First-principles data

1. IrLaCa2 [Pnma], (110) surface plane, 8.9 Å thick film: DFT-HSE06 density of states within about 0.2 eV of the Fermi level 0.615 states/eV per atom
2. AlPt5 [P4/mmm], (101) surface plane, 10.8 Å thick film: rev-vdW-DF2 density of states within about 0.2 eV of the Fermi level 0.952 states/eV per atom